HfZrNbSb (I4/mmm) by SOGGA => density of states within about 0.2 eV of the Fermi energy 0.611 states/eV per atom
ordered Ta0.5Nb0.5Rh3 (P4/mmm, no. 123) by MS1 => density of states within about 0.2 eV of the Fermi energy 0.404 states/eV per atom
Rh4PdNi (Amm2) by r2SCAN meta-GGA => density of states within about 0.2 eV of the Fermi energy 1.305 states/eV per atom, spin polarisation near the Fermi level -4.45 %, largest atomic spin magnetic moment 1.082 Bohr magnetons
IrHgTe4 (iridium mercury telluride) (P2/m, no. 10) by v2-sregTM => density of states within about 0.2 eV of the Fermi energy 0.454 states/eV per atom